1. Zn2BeO3 (space group Imm2), point defect V_O, 2b (0 0.5 0.3), allowed μ_i giving the lowest defect E_form: r²SCAN with HSE06 band edges (remark: further charges may be stable) defect formation energy at the valence band maximum (q = +2) -2.81 eV, defect formation energy at the valence band maximum (q = +1) -0.77 eV, defect formation energy at the valence band maximum (q = 0) 1.37 eV